Q: What does LAK on r2SCAN geometries give for an O atom (bonded to 3 In and 1 Ga at 1.82 to 2.56 Å) in melt-quenched amorphous InGaZnO4 (quench rate 270 K/ps) (defect-free, quenched sample 3) (remark: such values missed their lab check; a learned potential made the glass)?
A: The nuclear quadrupole coupling constant C_Q of ¹⁷O is -4.38 MHz.